Simulation summary

Q: What does r2SCAN give for an In atom (bonded to 6 O at 2.13 to 2.20 Å) in amorphous InGaZnO4 (defect-free, quenched sample 7) (remark: such values missed their lab check, which had only other elements; a learned potential made the glass)?
A: The ¹¹⁵In quadrupolar coupling constant C_Q is 191 MHz and the asymmetry parameter of the nuclear quadrupole interaction is 0.20.